DFT results

TaNb3RuN5 in P3m1, no. 156 by PET-OMat-S (machine-learned potential) → wavenumber of the lowest-lying optical phonon at the Brillouin zone centre (negative if imaginary) -179.0 cm^-1
Pd2GaSi in P4/mmm by PET-OMat-S (machine-learned potential) → bulk modulus 126 GPa
IrNiIn4 in P4/mmm, no. 123 by r2SCAN meta-GGA → atomic volume 20.5 A^3/atom
ZrTiFeAl3 in R3m by AM05 → enthalpy of formation -0.41 eV atom⁻¹
AlInGa2S4Se2 in P1, no. 1, +1.6% uniaxial strain along [010] by HSE06 hybrid DFT → theoretical direct band gap 1.792 eV, ΔE vs. the undeformed cell 0.817 meV atom⁻¹, uniaxial stress (tension positive) 0.664 GPa
CsRbTe in P4/nmm, no. 129 by DFT-LDA → atomic volume 48.8 A^3/atom
Pb4CdSTe4 in R-3m, no. 166 by PET-OMat-S (machine-learned potential) → isotropic shear modulus μ (Hill approximation) 13.49 GPa, Hill Young's modulus EH 36.42 GPa, single-crystal elastic constant C11 56.73 GPa, single-crystal elastic constant C12 34.59 GPa, single-crystal elastic constant C13 30.63 GPa, single-crystal elastic constant C33 59.74 GPa
ZnY2F8 in C2/m by HSE06 hybrid DFT → ⟨d⟩ from the Zn site to its 6 NNs 2.026 angstrom
MgZrNi2 in Fm-3m, no. 225, +2.25% shear strain between [001] and [110] by r2SCAN meta-GGA → wavenumber of the lowest-lying optical phonon at the Brillouin zone centre (negative if imaginary) 110.5 cm^-1
Cd5ZnSSe5 in R3, no. 146, +1% biaxial strain in the (0001) plane by r2SCAN+rVV10 → ΔE vs. the undeformed cell 1.513 meV atom⁻¹, avg. in-plane stress (+ = tension) 0.899 GPa
ZrWNb2N4 in P3m1, no. 156 by rVV10 → density of states N(E) averaged over approximately EF ± 0.2 eV 0.430 states/eV per atom
LaRu2SiAs in I4mm, no. 107 by r2SCAN meta-GGA → enthalpy of formation -0.95 eV atom⁻¹
Co2Zn2Ge in P-3m1, no. 164 by r2SCAN meta-GGA → D_calc 8.042 g/cm3, mean nearest-neighbor separation 2.397 angstrom, unit cell dimension a 3.936 angstrom, c-axis lattice parameter 4.944 angstrom, ⟨d⟩ from the Zn site to its 11 NNs 2.665 angstrom
MnSe in Cmc21, no. 36 by r2SCANh → maximum local spin moment 4.490 Bohr magnetons
BaPd2Ge in R-3m, no. 166 by HSEsol → density of states N(E) averaged over approximately EF ± 0.2 eV 0.511 states/eV per atom
RbK5P2 in P3m1 by HSE06 hybrid DFT → enthalpy of formation -0.23 eV atom⁻¹
NaInSi in P4/nmm by MS2 → density of states N(E) averaged over approximately EF ± 0.2 eV 0.149 states/eV per atom
HgI2Cl in P1, no. 1 by PET-MAD-S 1.6+D3(BJ) (machine-learned potential) → isotropic shear modulus μ (Hill approximation) 4.53 GPa, Hill Young's modulus EH 11.78 GPa, VRH Poisson's ratio 0.301
Sn2Sb2Te5 in Cm, no. 8 by MACE-MPA-0 (machine-learned potential) → atomic volume 34.9 A^3/atom
Ta2ZrCN2 in P3m1, no. 156 by PET-MAD-S 1.6 (machine-learned potential) → single-crystal elastic constant C44 176.5 GPa, VRH Poisson's ratio 0.275, longitudinal acoustic velocity (polycrystalline average) 5.761 km s⁻¹, speed of sound (shear waves, polycrystal) 3.211 km s⁻¹, Debye temperature (elastic) 473.0 K
AgGeSeS2 in C2/m, +1.5% biaxial strain in the (001) plane by rVV10 → atomic volume 24.1 A^3/atom
ScAlN2 in R-3m, no. 166, +1% biaxial strain in the (0001) plane by r2SCAN meta-GGA → theoretical band-gap energy 0.88 eV
Pt2Mo-type MoNi2 in Immm, no. 71, -4.5% biaxial strain in the (001) plane by WC → density of states N(E) averaged over approximately EF ± 0.2 eV 0.644 states/eV per atom, Fermi velocity averaged over the Fermi surface 4.076 10⁵ m/s, ΔE vs. the undeformed cell 76.38 meV atom⁻¹, avg. in-plane stress (+ = tension) -22.94 GPa
PtPd2Cu in P4/mmm, no. 123 by EAM (force field) (remark: without LO-TO splitting) → highest Γ-point phonon frequency 224 cm^-1